DFT results

Within rVV10, Pt₃TeO₂Se₃ [Cm] is found to have a cell volume per atom of 19.7 Å³/atom. Within PBEsol, VSi₅C₆ [P3m1] is found to have a ΔEf of -0.14 eV per atom. CoNi₂ [I4/mmm] was studied in EAM (force field), where its compression modulus equals 139 GPa. RbKAlF₅ [Pmmm] (+4.5% shear strain between [010] and [100]) was studied in LDA, where its calculated smallest direct gap equals 6.604 eV. Within r2SCAN, Ba₂SrY₄O₉ [R3] is found to have a maximum phonon frequency at Γ (simulation cell) of 639.4 cm⁻¹ and a mixing enthalpy with respect to R3 Sr₃Y₄O₉ and R3 Ba₃Y₄O₉ of 12.97 meV/atom. Ta2Mo [Fmmm] was studied in PET-OMat-S (machine-learned potential), where its cell volume per atom equals 17.4 Å³/atom. Within PBEsol, MgScZn [P-62m] is found to have a minimum optical phonon frequency ω_min at the Γ point (imaginary modes negative) of 113.3 cm⁻¹. CoIn [Pm-3m] was studied in HSE06 (remark: doubtful), where its ΔEf equals 0.06 eV per atom.